orthorhombic Ca1 Pt1 Zn1 (space group Cmcm)
functional: the RPA on two polymorphs (on r2SCAN's orbitals)
random-phase approximation (RPA) energy referenced to the alternative crystal structure: 54 meV/atom

α-V2O5 (space group Pmmn)
functional: the RPA on two polymorphs (on r2SCAN's orbitals)
random-phase approximation (RPA) energy referenced to the alternative crystal structure: -23 meV/atom

Heusler Ni$_2$ZrGa
functional: the RPA on two polymorphs (on r2SCAN's orbitals)
random-phase approximation (RPA) energy referenced to the alternative crystal structure: 46 meV/atom

ε-FeSi-type nickel monosilicide
functional: the RPA on two polymorphs (on r2SCAN's orbitals)
random-phase approximation (RPA) energy referenced to the alternative crystal structure: 122 meV/atom